Simulation summary

Compound, Space group, Functional, Result
AlRhY₄, F-43m, r2SCAN, Drude plasma energy ħΩ_p 1.26 eV; Fermi-surface rms average of v_F 1.69 ×10⁵ m/s; product of electrical resistivity ρ and carrier mean free path λ 57.7 ×10⁻¹⁶ Ω m²
Ir₃Mn₂La, P6/mmm, r2SCAN, Drude plasma energy ħΩ_p 4.13 eV; Fermi-surface rms average of v_F 4.58 ×10⁵ m/s; product of electrical resistivity ρ and carrier mean free path λ 14.1 ×10⁻¹⁶ Ω m²; smallest intraband plasma frequency 3.64 eV; maximum Drude plasma frequency 4.97 eV; ρ × λ (best axis) 9.73 ×10⁻¹⁶ Ω m²
Sn₂Au₉Sr₃, Immm, r2SCAN, Drude plasma energy ħΩ_p 4.00 eV; Fermi-surface rms average of v_F 7.15 ×10⁵ m/s; product of electrical resistivity ρ and carrier mean free path λ 23.7 ×10⁻¹⁶ Ω m²; smallest intraband plasma frequency 3.86 eV; maximum Drude plasma frequency 4.26 eV; ρ × λ (best axis) 21.0 ×10⁻¹⁶ Ω m²
Ru₃WV₄, Pmmm, r2SCAN, Drude plasma energy ħΩ_p 4.66 eV; Fermi-surface rms average of v_F 3.52 ×10⁵ m/s; product of electrical resistivity ρ and carrier mean free path λ 9.02 ×10⁻¹⁶ Ω m²; smallest intraband plasma frequency 4.04 eV; maximum Drude plasma frequency 5.00 eV; ρ × λ (best axis) 7.85 ×10⁻¹⁶ Ω m²
SrIrGe, P-6m2, r2SCAN, Drude plasma energy ħΩ_p 4.98 eV; Fermi-surface rms average of v_F 5.67 ×10⁵ m/s; product of electrical resistivity ρ and carrier mean free path λ 12.7 ×10⁻¹⁶ Ω m²; smallest intraband plasma frequency 2.25 eV; maximum Drude plasma frequency 5.89 eV; ρ × λ (best axis) 9.50 ×10⁻¹⁶ Ω m²
PtCa₃O₆, R-3, r2SCAN, Drude plasma energy ħΩ_p 1.11 eV; Fermi-surface rms average of v_F 1.04 ×10⁵ m/s; product of electrical resistivity ρ and carrier mean free path λ 44.3 ×10⁻¹⁶ Ω m²; smallest intraband plasma frequency 0.92 eV; maximum Drude plasma frequency 1.19 eV; ρ × λ (best axis) 38.6 ×10⁻¹⁶ Ω m²
ZrNbNi6, P-6m2, r2SCAN, Drude plasma energy ħΩ_p 2.92 eV; Fermi-surface rms average of v_F 2.80 ×10⁵ m/s; product of electrical resistivity ρ and carrier mean free path λ 19.0 ×10⁻¹⁶ Ω m²; smallest intraband plasma frequency 2.63 eV; maximum Drude plasma frequency 3.41 eV; ρ × λ (best axis) 11.4 ×10⁻¹⁶ Ω m²
Al₅Zn₃Ba₂, Ibam, r2SCAN, Drude plasma energy ħΩ_p 4.29 eV; Fermi-surface rms average of v_F 6.19 ×10⁵ m/s; product of electrical resistivity ρ and carrier mean free path λ 17.8 ×10⁻¹⁶ Ω m²; smallest intraband plasma frequency 3.85 eV; maximum Drude plasma frequency 4.62 eV; ρ × λ (best axis) 15.5 ×10⁻¹⁶ Ω m²
Cu₃Mg₂Ge₂, C2/m, r2SCAN, Drude plasma energy ħΩ_p 5.36 eV; Fermi-surface rms average of v_F 7.73 ×10⁵ m/s; product of electrical resistivity ρ and carrier mean free path λ 14.3 ×10⁻¹⁶ Ω m²; smallest intraband plasma frequency 4.66 eV; maximum Drude plasma frequency 5.94 eV; ρ × λ (best axis) 11.4 ×10⁻¹⁶ Ω m²
CrRh3Ga2, Cmmm, r2SCAN, Drude plasma energy ħΩ_p 2.57 eV; Fermi-surface rms average of v_F 2.31 ×10⁵ m/s; product of electrical resistivity ρ and carrier mean free path λ 19.6 ×10⁻¹⁶ Ω m²; smallest intraband plasma frequency 2.15 eV; maximum Drude plasma frequency 3.05 eV; ρ × λ (best axis) 14.2 ×10⁻¹⁶ Ω m²
AlZnPt₂Co₂Hf₂, P-4m2, r2SCAN, Drude plasma energy ħΩ_p 3.31 eV; Fermi-surface rms average of v_F 4.83 ×10⁵ m/s; product of electrical resistivity ρ and carrier mean free path λ 22.5 ×10⁻¹⁶ Ω m²; smallest intraband plasma frequency 3.29 eV; maximum Drude plasma frequency 3.33 eV; ρ × λ (best axis) 22.3 ×10⁻¹⁶ Ω m²
NbTa₂ZrB₄, Pmm2, r2SCAN, Drude plasma energy ħΩ_p 3.78 eV; Fermi-surface rms average of v_F 5.29 ×10⁵ m/s; product of electrical resistivity ρ and carrier mean free path λ 19.6 ×10⁻¹⁶ Ω m²; smallest intraband plasma frequency 2.93 eV; maximum Drude plasma frequency 4.65 eV; ρ × λ (best axis) 13.6 ×10⁻¹⁶ Ω m²
Rh2ZnGa, P4/mmm, r2SCAN, Drude plasma energy ħΩ_p 5.79 eV; Fermi-surface rms average of v_F 7.89 ×10⁵ m/s; product of electrical resistivity ρ and carrier mean free path λ 12.1 ×10⁻¹⁶ Ω m²; smallest intraband plasma frequency 5.72 eV; maximum Drude plasma frequency 5.92 eV; ρ × λ (best axis) 11.6 ×10⁻¹⁶ Ω m²
Nb5VMo6, Immm, r2SCAN, Drude plasma energy ħΩ_p 7.48 eV; Fermi-surface rms average of v_F 7.81 ×10⁵ m/s; product of electrical resistivity ρ and carrier mean free path λ 7.19 ×10⁻¹⁶ Ω m²; smallest intraband plasma frequency 6.93 eV; maximum Drude plasma frequency 8.04 eV; ρ × λ (best axis) 6.31 ×10⁻¹⁶ Ω m²
HfAu4Al3, R-3m, r2SCAN, Drude plasma energy ħΩ_p 4.99 eV; Fermi-surface rms average of v_F 7.65 ×10⁵ m/s; product of electrical resistivity ρ and carrier mean free path λ 17.1 ×10⁻¹⁶ Ω m²; smallest intraband plasma frequency 4.49 eV; maximum Drude plasma frequency 5.22 eV; ρ × λ (best axis) 16.3 ×10⁻¹⁶ Ω m²
ScMg2Ag8, C2/m, r2SCAN, Drude plasma energy ħΩ_p 4.97 eV; Fermi-surface rms average of v_F 7.50 ×10⁵ m/s; product of electrical resistivity ρ and carrier mean free path λ 15.5 ×10⁻¹⁶ Ω m²; smallest intraband plasma frequency 4.52 eV; maximum Drude plasma frequency 5.18 eV; ρ × λ (best axis) 14.2 ×10⁻¹⁶ Ω m²
Ga₄Au₃Sr₂Ge, P-4m2, r2SCAN, Drude plasma energy ħΩ_p 4.70 eV; Fermi-surface rms average of v_F 6.61 ×10⁵ m/s; product of electrical resistivity ρ and carrier mean free path λ 15.4 ×10⁻¹⁶ Ω m²; smallest intraband plasma frequency 2.92 eV; maximum Drude plasma frequency 5.38 eV; ρ × λ (best axis) 12.0 ×10⁻¹⁶ Ω m²
ZrScGe₂, Amm2, r2SCAN, Drude plasma energy ħΩ_p 3.31 eV; Fermi-surface rms average of v_F 4.69 ×10⁵ m/s; product of electrical resistivity ρ and carrier mean free path λ 21.6 ×10⁻¹⁶ Ω m²; smallest intraband plasma frequency 2.23 eV; maximum Drude plasma frequency 4.42 eV; ρ × λ (best axis) 12.1 ×10⁻¹⁶ Ω m²
La6Zn5Sb, Cmmm, r2SCAN, Drude plasma energy ħΩ_p 2.28 eV; Fermi-surface rms average of v_F 2.53 ×10⁵ m/s; product of electrical resistivity ρ and carrier mean free path λ 28.2 ×10⁻¹⁶ Ω m²; smallest intraband plasma frequency 2.17 eV; maximum Drude plasma frequency 2.38 eV; ρ × λ (best axis) 23.7 ×10⁻¹⁶ Ω m²
ThCr2Si2-type Ru₂BaAs₂, -, r2SCAN, Drude plasma energy ħΩ_p 2.97 eV; Fermi-surface rms average of v_F 4.62 ×10⁵ m/s; product of electrical resistivity ρ and carrier mean free path λ 27.0 ×10⁻¹⁶ Ω m²; smallest intraband plasma frequency 2.30 eV; maximum Drude plasma frequency 3.25 eV; ρ × λ (best axis) 23.5 ×10⁻¹⁶ Ω m²
Al₄PtRhY₂, Amm2, r2SCAN, Drude plasma energy ħΩ_p 3.89 eV; Fermi-surface rms average of v_F 4.37 ×10⁵ m/s; product of electrical resistivity ρ and carrier mean free path λ 15.6 ×10⁻¹⁶ Ω m²; smallest intraband plasma frequency 3.15 eV; maximum Drude plasma frequency 4.67 eV; ρ × λ (best axis) 11.5 ×10⁻¹⁶ Ω m²
Re₅Dy₁₂C₁₅, P-62m, r2SCAN, Drude plasma energy ħΩ_p 1.43 eV; Fermi-surface rms average of v_F 2.02 ×10⁵ m/s; product of electrical resistivity ρ and carrier mean free path λ 53.3 ×10⁻¹⁶ Ω m²; smallest intraband plasma frequency 1.36 eV; maximum Drude plasma frequency 1.47 eV; ρ × λ (best axis) 51.3 ×10⁻¹⁶ Ω m²
Al₂ZnNi₅, I4/mmm, r2SCAN, Drude plasma energy ħΩ_p 4.67 eV; Fermi-surface rms average of v_F 4.27 ×10⁵ m/s; product of electrical resistivity ρ and carrier mean free path λ 10.1 ×10⁻¹⁶ Ω m²; smallest intraband plasma frequency 3.38 eV; maximum Drude plasma frequency 5.20 eV; ρ × λ (best axis) 8.07 ×10⁻¹⁶ Ω m²
Li4RhH5, I4/mmm, r2SCAN, Drude plasma energy ħΩ_p 4.27 eV; Fermi-surface rms average of v_F 6.49 ×10⁵ m/s; product of electrical resistivity ρ and carrier mean free path λ 18.2 ×10⁻¹⁶ Ω m²; smallest intraband plasma frequency 3.96 eV; maximum Drude plasma frequency 4.83 eV; ρ × λ (best axis) 15.9 ×10⁻¹⁶ Ω m²